Calculated properties

At the DFT-r2SCAN level, intermetallic LaY2Rh (Pnma) shows a La-site Vzz of -7.96 ×10²¹ V/m², a ηQ(La) of 0.96, an unsigned quadrupole coupling constant (QCC) of La of 39.6 MHz, a highest La NQR frequency of 7.65 MHz, an Y-site Vzz of -5.02 ×10²¹ V/m² and a ηQ(Y) of 0.86.
At the DFT-r2SCAN level, anorthite (CaAl2Si2O8) (P-1) shows a hole–LO-phonon Fröhlich coupling αh of 14.6.